| Crystal | Space group | Theory | Result |
|---|---|---|---|
| Heusler LiAg2Sn | - | DFT (r2SCAN) | formation enthalpy -0.19 eV atom⁻¹ |
| SrAl2Sb2O7 | R32 | DFT (r2SCAN) | density 4.26 g/cm^3; energy relative to the most stable decomposition products 25 meV/atom; cohesive energy per atom 5.36 eV atom⁻¹ |
| NaYGeO4 | Pnma | DFT (r2SCAN) | formation enthalpy -2.69 eV atom⁻¹ |
| CaCd2Br6 | P-31m | r2SCAN+rVV10 | density 4.59 g/cm^3; energy relative to the most stable decomposition products 10 meV/atom; cohesive energy per atom 2.98 eV atom⁻¹ |